With optB86b-vdW, we obtain for As$_{2}$TeS$_{2}$ (No. 8) a ρ of 4.34 g/cm³ and an energy above the convex hull of competing phases of 73 meV atom⁻¹.
With r2SCAN+rVV10, we obtain for IrSnS$_{4}$ (No. 12) a ρ of 4.93 g/cm³, an energy above the convex hull of competing phases of 149 meV atom⁻¹ and a cohesive energy (E$_{coh}$) of 4.27 eV/atom.
With r²SCAN, we obtain for HfSnSe3 (Pnma) a ρ of 6.30 g/cm³, an energy above the convex hull of competing phases of -5 meV atom⁻¹ and a cohesive energy (E$_{coh}$) of 4.56 eV/atom.
Calculations on Pd2O(SO4) (P-1) with r2SCAN+rVV10 yield a ρ of 5.27 g/cm³, an energy above the convex hull of competing phases of 60 meV atom⁻¹ and a cohesive energy (E$_{coh}$) of 4.19 eV/atom.